Simulation summary

- orthorhombic CuPS in Pnma, S_{P}^0, 24-atom cell, from the pure elements: GGA-PBEsol energy of formation 1.0 eV
- tetragonal Ta3ZrC4 in I4/mmm, Vac_{Ta}^0 (site 2 of 2), 32-atom cell, from the pure elements: HSE (remark: doubtful: it includes the strain energy of another functional's geometry) energy of formation 5.2 eV
- monoclinic Hg7Se2Te5 in Cm, Vac_{Hg}^0 (site 7 of 7), 42-atom cell, from the pure elements: r²SCAN energy of formation 1.6 eV
- monoclinic Cd6Mg2S3Se5 in Cm, Se_{S}^0 (site 3 of 3), 32-atom cell, from the pure elements: HSE (remark: doubtful: it includes the strain energy of another functional's geometry) energy of formation 0.1 eV